Computed values

When ScInO3 [R-3] is calculated with GGA-PBEsol, the total (electronic + ionic) dielectric constant is 13.5.
We ran HISS on the (11-20) surface of RbMgCrBr6 [P312] (6.6 Å film) and found that its E_vac − E_CBM is 5.21 eV.
We ran HSE06 on O₆Ti₃V [R3, rhombohedral] (remark: doubtful: it includes the strain energy of another functional's geometry) and found that its energy relative to the composition-weighted average of V₂O₃ and Ti₂O₃ in their R-3c forms is -70.71 meV per atom.
We ran r²SCAN on AgBa₃O₉Sb₂ [P-3m1, trigonal] (remark: doubtful: a missing or small moment may come from starting with too little spin, or none) and found that its density of states within about 0.4 eV of the Fermi energy is 0.207 states/eV per atom.
When a neutral As vacancy defect (Vac(As)) (site 3 of 4) in As₄Ga₃In₅Sb₄ [P1, triclinic] (32-atom supercell, elemental reference states) is calculated with vdW-DF3-opt2 (remark: doubtful: it includes the strain energy of another functional's geometry), the defect formation energy is 1.50 eV.
We ran N12 on a neutral V-on-Al antisite (next to 6 Al, 3 V and 3 W) in V3WAl2C2 [P3m1] (32-atom cell) and found that its density of states within about 0.4 eV of the Fermi energy is 0.616 states/eV per atom.
When LuZrCoNiAl [Pmm2] is calculated with MACE-MPA-0 (machine-learned potential), the ΘD (elastic) is 277.8 K.
When a (11-20)-oriented film of AsAuCa (~11 Å thick, indexed on the ordered crystal's axes, outermost As replaced by P) is calculated with GGA-PBEsol, the average nearest-neighbor distance is 2.611 Å, the vertical height h between the lowest and highest atoms is 8.974 Å and the substituent–host NN distance in the slab is 2.348 Å.
When As₂B₄PSb [Cm, monoclinic] is calculated with PET-MAD-S 1.6 (machine-learned potential), the lowest zone-center optical phonon frequency (negative if imaginary) is 117.6 cm^-1.
We ran r²SCAN on a Rh substitutional (Rh(Ni)) in gamma-nickel (1-in-27 replacement) and found that its density of states within about 0.4 eV of the Fermi energy is 1.170 states/eV per atom, its DOS spin polarization near EF is -74.79 % and its largest on-site spin moment is 0.855 Bohr magnetons.
We ran GGA-PBEsol on a (11-20)-oriented film of gadolinium diboride (~8 Å thick, outermost Gd replaced by Hf) and found that its average nearest-neighbor distance is 2.027 Å, its vertical height h between the lowest and highest atoms is 6.178 Å and its substituent–host NN distance in the slab is 2.573 Å.
We ran GGA-PBEsol on Cu₃Sn [P6₃/mmc, hexagonal] and found that its density of states within about 0.4 eV of the Fermi energy is 0.278 states/eV per atom.
We ran GGA-PBEsol on the (110) facet of Fe₃Mn [P4/mmm, tetragonal] (7.8 Å thick layer) and found that its work function Φ is 4.99 eV.
When a neutral N interstitial (Nᵢ) in CNSc₄ [P2/m, monoclinic] (24 atoms/cell) is calculated with GGA-PBEsol, the largest atomic shift in the host crystal is 0.129 Å.
We ran r2SCAN+D3(BJ)-ATM+SOC on a neutral Sc vacancy defect (Vac(Sc)) (site 1 of 2) in In₃MgSc₄ [Pmma, orthorhombic] (32-atom supercell, elemental reference states) (remark: doubtful: it includes the strain energy of another functional's geometry) and found that its defect formation energy is 1.73 eV.
When BaSrRu2Te2O12 [C2] is calculated with HISS, the harmonic average of the effective mass of holes over crystal directions is 2.782 m_0, the largest on-site spin moment is 1.379 Bohr magnetons and the energy relative to the composition-weighted average of SrRuTeO₆ and BaRuTeO₆ in their P312 forms is 7.433 meV per atom.